Simulation summary

According to binary-encounter-Bethe (BEB) theory on Hartree-Fock orbitals with an ωB97M-V threshold, gaseous SnF(OH)3 (name: fluorotrihydroxotin) (remark: not checked against measurements) has a total ionization cross section at an incident electron energy of 200 eV of 7.67 Å², a total ionization cross section at an incident electron energy of 500 eV of 4.85 Å² and a total ionization cross section at an incident electron energy of 1000 eV of 3.03 Å².
According to binary-encounter-Bethe (BEB) theory on Hartree-Fock orbitals with an ωB97M-V threshold, gaseous BCl(OH)2 (name: chlorodihydroxyborane) (remark: not checked against measurements) has a total ionization cross section at an incident electron energy of 200 eV of 6.34 Å², a total ionization cross section at an incident electron energy of 500 eV of 3.87 Å² and a total ionization cross section at an incident electron energy of 1000 eV of 2.38 Å².
At the binary-encounter-Bethe (BEB) theory on Hartree-Fock orbitals with an ωB97M-V threshold level, gaseous ClF4 (name: chlorine tetrafluoride) (remark: not checked against measurements) shows a total ionization cross section at an incident electron energy of 200 eV of 5.99 Å², a total ionization cross section at an incident electron energy of 500 eV of 4.04 Å² and a total ionization cross section at an incident electron energy of 1000 eV of 2.59 Å².
According to binary-encounter-Bethe (BEB) theory on Hartree-Fock orbitals with an ωB97M-V threshold, gaseous GaMeF2 (name: difluoro(methyl)gallium) (remark: not checked against measurements) has a total ionization cross section at an incident electron energy of 200 eV of 6.32 Å², a total ionization cross section at an incident electron energy of 500 eV of 4.20 Å² and a total ionization cross section at an incident electron energy of 1000 eV of 2.71 Å².
At the binary-encounter-Bethe (BEB) theory on Hartree-Fock orbitals with an ωB97M-V threshold level, gaseous F3NO (name: trifluoramine oxide) (remark: not checked against measurements) shows a total ionization cross section at an incident electron energy of 200 eV of 5.21 Å², a total ionization cross section at an incident electron energy of 500 eV of 3.54 Å² and a total ionization cross section at an incident electron energy of 1000 eV of 2.28 Å².
At the binary-encounter-Bethe (BEB) theory on Hartree-Fock orbitals with an ωB97M-V threshold level, gaseous CH2FO (name: fluoromethoxy radical) (remark: not checked against measurements) shows a total ionization cross section at an incident electron energy of 200 eV of 3.99 Å², a total ionization cross section at an incident electron energy of 500 eV of 2.58 Å² and a total ionization cross section at an incident electron energy of 1000 eV of 1.63 Å².
At the binary-encounter-Bethe (BEB) theory on Hartree-Fock orbitals with an ωB97M-V threshold level, gaseous CO (name: carbon monoxide) (remark: not checked against measurements) shows a total ionization cross section at an incident electron energy of 200 eV of 2.28 Å², a total ionization cross section at an incident electron energy of 500 eV of 1.44 Å² and a total ionization cross section at an incident electron energy of 1000 eV of 0.897 Å².
According to binary-encounter-Bethe (BEB) theory on Hartree-Fock orbitals with an ωB97M-V threshold, gaseous SeF4 (name: selenium tetrafluoride) (remark: not checked against measurements) has a total ionization cross section at an incident electron energy of 200 eV of 6.05 Å², a total ionization cross section at an incident electron energy of 500 eV of 4.05 Å² and a total ionization cross section at an incident electron energy of 1000 eV of 2.59 Å².
At the binary-encounter-Bethe (BEB) theory on Hartree-Fock orbitals with an ωB97M-V threshold level, gaseous MnF3 (name: manganese trifluoride) (remark: not checked against measurements; its ionization threshold is unsure; Hartree-Fock's electronic state may differ from DFT's) shows a total ionization cross section at an incident electron energy of 200 eV of 5.29 Å², a total ionization cross section at an incident electron energy of 500 eV of 3.67 Å² and a total ionization cross section at an incident electron energy of 1000 eV of 2.39 Å².
At the binary-encounter-Bethe (BEB) theory on Hartree-Fock orbitals with an ωB97M-V threshold level, gaseous BrF3 (name: bromine trifluoride) (remark: not checked against measurements) shows a total ionization cross section at an incident electron energy of 200 eV of 5.47 Å², a total ionization cross section at an incident electron energy of 500 eV of 3.59 Å² and a total ionization cross section at an incident electron energy of 1000 eV of 2.28 Å².
At the binary-encounter-Bethe (BEB) theory on Hartree-Fock orbitals with an ωB97M-V threshold level, gaseous ZrF3(OH) (name: trifluoro(hydroxo)zirconium) (remark: not checked against measurements; Hartree-Fock's electronic state may differ from DFT's) shows a total ionization cross section at an incident electron energy of 200 eV of 7.27 Å², a total ionization cross section at an incident electron energy of 500 eV of 4.80 Å² and a total ionization cross section at an incident electron energy of 1000 eV of 3.05 Å².